Computed values

monoclinic Cu5P (No. 12)
functional: DFT-r2SCAN
reflectance at 450 nm: 58 %
reflectance at 550 nm: 65 %
reflectance at 633 nm: 68 %
reflectance at 650 nm: 68 %

tetragonal Ti5Ru4Rh (No. 123)
functional: DFT-r2SCAN
reflectance at 450 nm: 61 %
reflectance at 550 nm: 56 %
reflectance at 633 nm: 56 %
reflectance at 650 nm: 56 %

Y3RhIr2In2Sn (Amm2)
functional: DFT-r2SCAN
reflectance at 450 nm: 51 %
reflectance at 550 nm: 47 %
reflectance at 633 nm: 43 %
reflectance at 650 nm: 46 %

tetragonal La2ScMg5 (No. 139)
functional: DFT-r2SCAN
reflectance at 450 nm: 61 %
reflectance at 550 nm: 64 %
reflectance at 633 nm: 62 %
reflectance at 650 nm: 62 %

orthorhombic Pd8In2Ga (No. 71)
functional: DFT-r2SCAN
reflectance at 450 nm: 55 %
reflectance at 550 nm: 60 %
reflectance at 633 nm: 64 %
reflectance at 650 nm: 64 %

orthorhombic Y3SbSe2 (No. 71)
functional: r²SCAN+rVV10
reflectance at 450 nm: 24 %
reflectance at 550 nm: 19 %
reflectance at 633 nm: 13 %
reflectance at 650 nm: 13 %

orthorhombic Ta5Ru6Pd (No. 71)
functional: DFT-r2SCAN
reflectance at 450 nm: 57 %
reflectance at 550 nm: 57 %
reflectance at 633 nm: 56 %
reflectance at 650 nm: 56 %

tetragonal Ti3Co2Pt (No. 123)
functional: DFT-r2SCAN
reflectance at 450 nm: 51 %
reflectance at 550 nm: 47 %
reflectance at 633 nm: 45 %
reflectance at 650 nm: 45 %

monoclinic Ag2IrO5 (No. 15)
functional: DFT-r2SCAN
reflectance at 450 nm: 39 %
reflectance at 550 nm: 55 %
reflectance at 633 nm: 59 %
reflectance at 650 nm: 60 %

orthorhombic YZn3 (No. 63)
functional: DFT-r2SCAN
reflectance at 450 nm: 54 %
reflectance at 550 nm: 62 %
reflectance at 633 nm: 66 %
reflectance at 650 nm: 67 %

tetragonal Mg3Au2Bi (No. 123)
functional: DFT-r2SCAN
reflectance at 450 nm: 82 %
reflectance at 550 nm: 80 %
reflectance at 633 nm: 83 %
reflectance at 650 nm: 84 %

tetragonal CsTlPbBi2 (No. 119)
functional: r²SCAN+rVV10
reflectance at 450 nm: 51 %
reflectance at 550 nm: 48 %
reflectance at 633 nm: 44 %
reflectance at 650 nm: 43 %

Zr2NbGa (P4/mmm)
functional: DFT-r2SCAN
reflectance at 450 nm: 56 %
reflectance at 550 nm: 57 %
reflectance at 633 nm: 58 %
reflectance at 650 nm: 58 %

rhombohedral Mg2Au4ZnIn (No. 166)
functional: DFT-r2SCAN
reflectance at 450 nm: 84 %
reflectance at 550 nm: 83 %
reflectance at 633 nm: 78 %
reflectance at 650 nm: 77 %

tetragonal YRhCuSi2 (No. 119)
functional: DFT-r2SCAN
reflectance at 450 nm: 37 %
reflectance at 550 nm: 47 %
reflectance at 633 nm: 54 %
reflectance at 650 nm: 56 %

monoclinic LaYRu (No. 14)
functional: DFT-r2SCAN
reflectance at 450 nm: 50 %
reflectance at 550 nm: 49 %
reflectance at 633 nm: 50 %
reflectance at 650 nm: 50 %